r2SCAN meta-GGA gives HfSe4 in P4/mcc, No. 124 a density of electronic states g(E) within roughly 0.4 eV on either side of the Fermi level of 0.112 states/eV per atom, a VRH shear modulus G of 33.61 GPa, a VRH Young's modulus of 80.42 GPa, a C11 of 110.1 GPa, a C12 of 26.15 GPa and a C13 of 2.80 GPa.
HSE06 hybrid DFT gives MgPd2Sb in Fm-3m, No. 225 a density of electronic states g(E) within roughly 0.4 eV on either side of the Fermi level of 0.254 states/eV per atom.
DFT (PBEsol) gives Mg2FeCo3 in R-3m, No. 166 a density of electronic states g(E) within roughly 0.4 eV on either side of the Fermi level of 1.087 states/eV per atom, a spin polarisation of the electronic states near the Fermi level of -41.10 % and a max. atomic spin moment ms of 2.191 μ_B.
r2SCAN+D3(BJ) predicts that a neutral gold self-interstitial in AuSnSb in F-43m, No. 216 (24-site supercell) has a density of electronic states g(E) within roughly 0.4 eV on either side of the Fermi level of 0.348 states/eV per atom.
optB86b-vdW gives a neutral Au-on-Ni antisite (next to 2 Au, 4 Ni and 6 Zn) in Ni6AuZn5 in P2/m (24-atom cell) a density of electronic states g(E) within roughly 0.4 eV on either side of the Fermi level of 0.397 states/eV per atom.
HSE06 hybrid DFT predicts that a zinc substitutional on magnesium in MgSn2 in R32, No. 155 (sublattice concentration 1/8) (remark: doubtful) has a density of electronic states g(E) within roughly 0.4 eV on either side of the Fermi level of 0.373 states/eV per atom.
r2SCAN meta-GGA gives a neutral titanium vacancy (next to 8 Al, 1 Ta and 3 Ti) in Ti5TaAl6 in Cmmm, No. 65 (36-site supercell) a density of electronic states g(E) within roughly 0.4 eV on either side of the Fermi level of 0.744 states/eV per atom.
MN15-L gives BaPd2P4 in I4/mmm, No. 139 a density of electronic states g(E) within roughly 0.4 eV on either side of the Fermi level of 0.249 states/eV per atom.
AM05 gives Nb9Ni2Pt16 in C2/m, No. 12 (middle impurity pair) a density of electronic states g(E) within roughly 0.4 eV on either side of the Fermi level of 0.596 states/eV per atom.
HSEsol predicts that a neutral Ta-on-Hf antisite (next to 2 Se and 4 Te) in Hf2TaSe3Te3 in Cm (27-atom cell) has a density of electronic states g(E) within roughly 0.4 eV on either side of the Fermi level of 0.288 states/eV per atom.
SCAN+rVV10 predicts that Co8Ni in I4/mmm has a density of electronic states g(E) within roughly 0.4 eV on either side of the Fermi level of 0.733 states/eV per atom, a spin polarisation of the electronic states near the Fermi level of -59.53 % and a max. atomic spin moment ms of 1.866 μ_B.
DFT-LDA gives Ta3Mo2 in R-3m, No. 166 a density of electronic states g(E) within roughly 0.4 eV on either side of the Fermi level of 0.749 states/eV per atom.
DFT (PBEsol) gives a gallium substitutional on silicon (4-fold site) in PuPt2Si2 in P4/nmm, No. 129 (12.5% Ga doping) (remark: not the ground state) a density of electronic states g(E) within roughly 0.4 eV on either side of the Fermi level of 1.774 states/eV per atom, a spin polarisation of the electronic states near the Fermi level of 70.53 %, a total spin magnetic moment of the cell of 21.34 μ_B and a max. atomic spin moment ms of 4.926 μ_B.
r2SCAN meta-GGA predicts that Ca2Rh3Al in R-3m, No. 166 has a density of electronic states g(E) within roughly 0.4 eV on either side of the Fermi level of 0.581 states/eV per atom.
r2SCAN meta-GGA gives a neutral yttrium antisite on the gallium site in Y2Ir3Ga in R-3m, No. 166 (48-site supercell) a density of electronic states g(E) within roughly 0.4 eV on either side of the Fermi level of 0.571 states/eV per atom.
r2SCAN meta-GGA predicts that Y8P3Te4Se in R-3m has a density of electronic states g(E) within roughly 0.4 eV on either side of the Fermi level of 0.360 states/eV per atom.
r2SCAN meta-GGA predicts that a chlorine substitutional on carbon (site 3 of 3) in CrZrTaC3 in Imm2, No. 44 (sublattice concentration 1/15) has a density of electronic states g(E) within roughly 0.4 eV on either side of the Fermi level of 0.272 states/eV per atom, a spin polarisation of the electronic states near the Fermi level of 11.83 %, a total spin magnetic moment of the cell of 11.01 μ_B and a max. atomic spin moment ms of 2.498 μ_B.
HSE06 hybrid DFT gives NaCd15O16 in Im-3m a density of electronic states g(E) within roughly 0.4 eV on either side of the Fermi level of 0.407 states/eV per atom.
DFT-LDA predicts that a gold substitutional on palladium in VPdNi4 in F-43m, No. 216 (sublattice concentration 1/4) has a density of electronic states g(E) within roughly 0.4 eV on either side of the Fermi level of 1.002 states/eV per atom.
DFT (PBEsol) gives TiTaC2 in P2/m, No. 10 a density of electronic states g(E) within roughly 0.4 eV on either side of the Fermi level of 0.288 states/eV per atom.
r2SCAN+SOC gives Ga substituting for Si (6-fold site) in Nb10Si7 in P-31m (1 in 14) a density of electronic states g(E) within roughly 0.4 eV on either side of the Fermi level of 0.468 states/eV per atom.
r2SCAN meta-GGA predicts that a neutral palladium vacancy (next to 7 Au, 1 In and 4 Pd) in Pd6Au5In in Immm, No. 71 (36-site supercell) has a density of electronic states g(E) within roughly 0.4 eV on either side of the Fermi level of 0.407 states/eV per atom.
HSEsol predicts that a neutral palladium antisite on the niobium site in Nb2Pd9Bi in P4/mmm, No. 123 (24-site supercell) has a density of electronic states g(E) within roughly 0.4 eV on either side of the Fermi level of 0.350 states/eV per atom.
r2SCAN meta-GGA gives Zr3AgZn2 in P4/mmm, No. 123 a density of electronic states g(E) within roughly 0.4 eV on either side of the Fermi level of 0.809 states/eV per atom.
SG4 predicts that a neutral lanthanum antisite on the aluminum site in LaCuAlSi2 in I-4m2, No. 119 (25-site supercell) has a density of electronic states g(E) within roughly 0.4 eV on either side of the Fermi level of 0.409 states/eV per atom.
DFT (PBEsol) predicts that a copper substitutional on iridium in W3Mo3RuIr in R3, No. 146 (sublattice concentration 1/4) has a density of electronic states g(E) within roughly 0.4 eV on either side of the Fermi level of 0.963 states/eV per atom.
BEEF-vdW gives MnCoPdNi in P4_2/mmc, No. 131 a density of electronic states g(E) within roughly 0.4 eV on either side of the Fermi level of 1.108 states/eV per atom, a spin polarisation of the electronic states near the Fermi level of -43.03 % and a max. atomic spin moment ms of 3.544 μ_B.
DFT (PBEsol) predicts that an aluminum substitutional on iridium in L10 VIr (sublattice concentration 1/16) has a density of electronic states g(E) within roughly 0.4 eV on either side of the Fermi level of 0.961 states/eV per atom.
HSE06 hybrid DFT gives a zirconium substitutional on hafnium (site 1 of 2) in Hf2TiNbSi8 in Pm, No. 6 (sublattice concentration 1/4) a density of electronic states g(E) within roughly 0.4 eV on either side of the Fermi level of 0.279 states/eV per atom.
r2SCAN meta-GGA predicts that BaMg9Al3 in C2/m, No. 12 has a density of electronic states g(E) within roughly 0.4 eV on either side of the Fermi level of 0.389 states/eV per atom.
HSE12 gives beta-MoGe2 in I4/mmm a density of electronic states g(E) within roughly 0.4 eV on either side of the Fermi level of 0.076 states/eV per atom.
HSE06 hybrid DFT predicts that MnFe6CoB4 in Cmm2, No. 35 has a density of electronic states g(E) within roughly 0.4 eV on either side of the Fermi level of 0.278 states/eV per atom, a spin polarisation of the electronic states near the Fermi level of -20.97 % and a max. atomic spin moment ms of 3.225 μ_B.